Simulation summary

[r2SCAN] BaCaCdZn (F-43m): electron mean free path at 300 K = 3.579 nm
[r2SCAN] RuTaW2 (F-43m): electron mean free path at 300 K = 3.242 nm
[PBEsol] LiRh2Si2 (P4/mbm): electron mean free path at 300 K = 9.433 nm
[r2SCAN] Y2CuGa (Fm-3m): electron mean free path at 300 K = 4.260 nm
[r2SCAN] Nb3Ta (Fm-3m): electron mean free path at 300 K = 2.562 nm
[PBEsol] MgAlB4 (P6/mmm), 1 + 1 superlattice: electron mean free path at 300 K = 43.76 nm
[r2SCAN] NbRhTaTi (F-43m): electron mean free path at 300 K = 4.628 nm
[r2SCAN] AlPtSi (F-43m): electron mean free path at 300 K = 11.73 nm